First-principles data

[transition-state theory on optB88-vdW//r²SCAN+rVV10 (no better than guessing on published processes)] bare Pt(111) surface relative to amorphous SiO₂ with 4.1 OH nm⁻², initial uptake of HfCl4 after the inhibitor acetylacetone (enol) (100 Pa; a layer with a one-molecule gap in each cell wherever it stays), precursor at 10 Pa (remark: r2SCAN+rVV10 missed its lab check on sticking probabilities; first steps on ideal surfaces, not a film's selectivity; one patch of a glass that a learned potential made; the slab has a lower form; this approach missed its lab check on selectivity; uptake on Pt(111) may be too high): log10 of the uptake rate on Pt(111) over that on SiO2 (150 °C) = 0.0